According to a collision-limit estimate on CCSD(T)//PBE0-D3(BJ), the gas-phase reaction Ti(NH2)(OMe)3 → Ti(OMe)3 + NH2 (remark: not checked against measurements) has an upper bound on log10(k∞/s⁻¹) at 200 °C of -18.5, an upper bound on log10(k∞/s⁻¹) at 300 °C of -12.0 and an upper bound on log10(k∞/s⁻¹) at 400 °C of -7.5.
At the level of a collision-limit estimate on r2SCAN-D4//PBE0-D3(BJ), the gas-phase reaction Ca(OMe)2 → Ca(OMe) + OMe (remark: not checked against measurements) shows an upper bound on log10(k∞/s⁻¹) at 200 °C of -24.7, an upper bound on log10(k∞/s⁻¹) at 300 °C of -17.4 and an upper bound on log10(k∞/s⁻¹) at 400 °C of -12.2.
At the level of a collision-limit estimate on ωB97M-V//PBE0-D3(BJ), the gas-phase reaction CaMe2 → CaMe + Me (remark: not checked against measurements) shows an upper bound on log10(k∞/s⁻¹) at 200 °C of -8.6, an upper bound on log10(k∞/s⁻¹) at 300 °C of -4.3 and an upper bound on log10(k∞/s⁻¹) at 400 °C of -1.3.
According to a collision-limit estimate on ωB97M-V//PBE0-D3(BJ), the gas-phase reaction Hf(NHtBu)(OMe)3 → Hf(OMe)3 + NHtBu (remark: not checked against measurements) has an upper bound on log10(k∞/s⁻¹) at 200 °C of -24.9, an upper bound on log10(k∞/s⁻¹) at 300 °C of -16.9 and an upper bound on log10(k∞/s⁻¹) at 400 °C of -11.3.
At the level of a collision-limit estimate on CCSD(T)//PBE0-D3(BJ), the gas-phase reaction VCl3(OEt) → VCl3 + OEt (remark: not checked against measurements; the program warned about an electronic state) shows an upper bound on log10(k∞/s⁻¹) at 200 °C of -17.8, an upper bound on log10(k∞/s⁻¹) at 300 °C of -11.3 and an upper bound on log10(k∞/s⁻¹) at 400 °C of -6.7.
At the level of a collision-limit estimate on PBE0-D3(BJ), the gas-phase reaction Mo(PF3)3 → Mo(PF3)2 + PF3 (remark: not checked against measurements; a ground state's spin is unsure) shows an upper bound on log10(k∞/s⁻¹) at 400 °C of 0.1.
At the level of a collision-limit estimate on PBE0-D3(BJ), the gas-phase reaction Mn(SiH3)(CO)5 → Mn(CO)5 + SiH3 (remark: not checked against measurements) shows an upper bound on log10(k∞/s⁻¹) at 200 °C of -8.7, an upper bound on log10(k∞/s⁻¹) at 300 °C of -4.0 and an upper bound on log10(k∞/s⁻¹) at 400 °C of -0.6.
At the level of a collision-limit estimate on PBE0-D3(BJ), the gas-phase reaction WCl2(OiPr)4 → WCl2(OiPr)3 + OiPr (remark: not checked against measurements) shows an upper bound on log10(k∞/s⁻¹) at 400 °C of -2.9.
According to a collision-limit estimate on CCSD(T)//PBE0-D3(BJ), the gas-phase reaction Ga(SiH3)Cl2 → Ga(SiH3)Cl + Cl (remark: not checked against measurements) has an upper bound on log10(k∞/s⁻¹) at 200 °C of -28.6, an upper bound on log10(k∞/s⁻¹) at 300 °C of -20.6 and an upper bound on log10(k∞/s⁻¹) at 400 °C of -15.0.
According to a collision-limit estimate on PBE0-D3(BJ), the gas-phase reaction [AlH2Me]2 → 2 AlH2Me (remark: not checked against measurements) has an upper bound on log10(k∞/s⁻¹) at 200 °C of 1.8, an upper bound on log10(k∞/s⁻¹) at 300 °C of 4.8 and an upper bound on log10(k∞/s⁻¹) at 400 °C of 6.8.
At the level of a collision-limit estimate on ωB97M-V//PBE0-D3(BJ), the gas-phase reaction ReCp(CO)2(NCMe) → ReCp(CO)2 + MeCN (NCMe: acetonitrile) (remark: not checked against measurements) shows an upper bound on log10(k∞/s⁻¹) at 200 °C of -0.4 and an upper bound on log10(k∞/s⁻¹) at 300 °C of 2.8.
At the level of a collision-limit estimate on ωB97M(2)//PBE0-D3(BJ), the gas-phase reaction Mo(CO)5(PF3) → Mo(CO)4(PF3) + CO (remark: not checked against measurements) shows an upper bound on log10(k∞/s⁻¹) at 200 °C of -0.5, an upper bound on log10(k∞/s⁻¹) at 300 °C of 2.8 and an upper bound on log10(k∞/s⁻¹) at 400 °C of 5.1.
According to a collision-limit estimate on ωB97M-V//PBE0-D3(BJ), the gas-phase reaction MoCl4(NCMe)2 → MoCl3(NCMe)2 + Cl (NCMe: acetonitrile) (remark: not checked against measurements; a ground state's spin is unsure) has an upper bound on log10(k∞/s⁻¹) at 200 °C of -12.3, an upper bound on log10(k∞/s⁻¹) at 300 °C of -7.2 and an upper bound on log10(k∞/s⁻¹) at 400 °C of -3.5.
According to a collision-limit estimate on ωB97M-V//PBE0-D3(BJ), the gas-phase reaction [Be(OMe)2]2 → 2 Be(OMe)2 (remark: not checked against measurements) has an upper bound on log10(k∞/s⁻¹) at 200 °C of -4.2, an upper bound on log10(k∞/s⁻¹) at 300 °C of 0.2 and an upper bound on log10(k∞/s⁻¹) at 400 °C of 3.2.
According to a collision-limit estimate on ωB97M-V//PBE0-D3(BJ), the gas-phase reaction LaCp2(iBu) → LaCp2 + iBu (remark: not checked against measurements) has an upper bound on log10(k∞/s⁻¹) at 200 °C of -9.8, an upper bound on log10(k∞/s⁻¹) at 300 °C of -4.5 and an upper bound on log10(k∞/s⁻¹) at 400 °C of -0.7.
At the level of a collision-limit estimate on CCSD(T)//PBE0-D3(BJ), the gas-phase reaction Cu(EtCp) → Cu + EtCp (remark: not checked against measurements; the program warned about an electronic state) shows an upper bound on log10(k∞/s⁻¹) at 200 °C of -11.0, an upper bound on log10(k∞/s⁻¹) at 300 °C of -6.2 and an upper bound on log10(k∞/s⁻¹) at 400 °C of -2.8.
At the level of a collision-limit estimate on ωB97M(2)//PBE0-D3(BJ), the gas-phase reaction Mo(CO)5(NMe3) → Mo(CO)4(NMe3) + CO (remark: not checked against measurements) shows an upper bound on log10(k∞/s⁻¹) at 200 °C of 1.7.
At the level of a collision-limit estimate on PBE0-D3(BJ), the gas-phase reaction Zr(allyl)Cl3 → ZrCl3 + allyl (remark: not checked against measurements) shows an upper bound on log10(k∞/s⁻¹) at 400 °C of -1.6.
According to a collision-limit estimate on r2SCAN-D4//PBE0-D3(BJ), the gas-phase reaction [Ca(NH2)2]2 → 2 Ca(NH2)2 (remark: not checked against measurements) has an upper bound on log10(k∞/s⁻¹) at 200 °C of -13.0, an upper bound on log10(k∞/s⁻¹) at 300 °C of -7.5 and an upper bound on log10(k∞/s⁻¹) at 400 °C of -3.6.
According to a collision-limit estimate on ωB97M(2)//PBE0-D3(BJ), the gas-phase reaction [Sc(OMe)3]2 → 2 Sc(OMe)3 (remark: not checked against measurements) has an upper bound on log10(k∞/s⁻¹) at 200 °C of -9.3, an upper bound on log10(k∞/s⁻¹) at 300 °C of -4.2 and an upper bound on log10(k∞/s⁻¹) at 400 °C of -0.7.
According to a collision-limit estimate on r2SCAN-D4//PBE0-D3(BJ), the gas-phase reaction CoCl2(PH3) → CoCl2 + PH3 (remark: not checked against measurements) has an upper bound on log10(k∞/s⁻¹) at 300 °C of 9.5.
At the level of a collision-limit estimate on CCSD(T)//PBE0-D3(BJ), the gas-phase reaction Cu(hfac)(PH3) → Cu(hfac) + PH3 (hfac: hexafluoroacetylacetonato) (remark: not checked against measurements) shows an upper bound on log10(k∞/s⁻¹) at 200 °C of 1.0, an upper bound on log10(k∞/s⁻¹) at 300 °C of 3.8 and an upper bound on log10(k∞/s⁻¹) at 400 °C of 5.8.
At the level of a collision-limit estimate on CCSD(T)//PBE0-D3(BJ), the gas-phase reaction CoF3 → CoF2 + F (remark: not checked against measurements; a large T1 diagnostic; the program warned about an electronic state) shows an upper bound on log10(k∞/s⁻¹) at 200 °C of -16.6, an upper bound on log10(k∞/s⁻¹) at 300 °C of -10.9 and an upper bound on log10(k∞/s⁻¹) at 400 °C of -6.9.
At the level of a collision-limit estimate on r2SCAN-D4//PBE0-D3(BJ), the gas-phase reaction NbF5(NH3) → NbF5 + NH3 (remark: not checked against measurements) shows an upper bound on log10(k∞/s⁻¹) at 200 °C of 4.6, an upper bound on log10(k∞/s⁻¹) at 300 °C of 6.7 and an upper bound on log10(k∞/s⁻¹) at 400 °C of 8.2.
At the level of a collision-limit estimate on ωB97M-V//PBE0-D3(BJ), the gas-phase reaction [ZnMeCl]2 → 2 ZnMeCl (remark: not checked against measurements) shows an upper bound on log10(k∞/s⁻¹) at 200 °C of 9.3, an upper bound on log10(k∞/s⁻¹) at 300 °C of 10.6 and an upper bound on log10(k∞/s⁻¹) at 400 °C of 11.5.
At the level of a collision-limit estimate on ωB97M(2)//PBE0-D3(BJ), the gas-phase reaction Ag(hfac)(CNMe) → Ag(hfac) + CNMe (CNMe: methyl isocyanide, hfac: hexafluoroacetylacetonato) (remark: not checked against measurements) shows an upper bound on log10(k∞/s⁻¹) at 200 °C of 1.0.
At the level of a collision-limit estimate on CCSD(T)//PBE0-D3(BJ), the gas-phase reaction MnCp(CO)2(NMe3) → MnCp(CO)(NMe3) + CO (remark: not checked against measurements; a ground state's spin is unsure) shows an upper bound on log10(k∞/s⁻¹) at 200 °C of 0.0.
At the level of a collision-limit estimate on ωB97M-V//PBE0-D3(BJ), the gas-phase reaction AlMeCl2(C2H4) → AlMeCl2 + C2H4 (remark: not checked against measurements) shows an upper bound on log10(k∞/s⁻¹) at 200 °C of 12.6.
According to a collision-limit estimate on PBE0-D3(BJ), the gas-phase reaction WCl5(NCMe) → WCl5 + MeCN (NCMe: acetonitrile) (remark: not checked against measurements; spin-orbit coupling is treated only roughly) has an upper bound on log10(k∞/s⁻¹) at 200 °C of 8.9, an upper bound on log10(k∞/s⁻¹) at 300 °C of 10.4 and an upper bound on log10(k∞/s⁻¹) at 400 °C of 11.4.
At the level of a collision-limit estimate on CCSD(T)//PBE0-D3(BJ), the gas-phase reaction Pd(PF3)4 → Pd(PF3)3 + PF3 (remark: not checked against measurements) shows an upper bound on log10(k∞/s⁻¹) at 200 °C of 10.4 and an upper bound on log10(k∞/s⁻¹) at 300 °C of 12.1.
At the level of a collision-limit estimate on ωB97M(2)//PBE0-D3(BJ), the gas-phase reaction AlMe2(GeH3) → AlMe2 + GeH3 (remark: not checked against measurements) shows an upper bound on log10(k∞/s⁻¹) at 200 °C of -15.1, an upper bound on log10(k∞/s⁻¹) at 300 °C of -9.4 and an upper bound on log10(k∞/s⁻¹) at 400 °C of -5.5.
At the level of a collision-limit estimate on CCSD(T)//PBE0-D3(BJ), the gas-phase reaction NbF5(AsH3) → NbF5 + AsH3 (remark: not checked against measurements) shows an upper bound on log10(k∞/s⁻¹) at 200 °C of 12.6.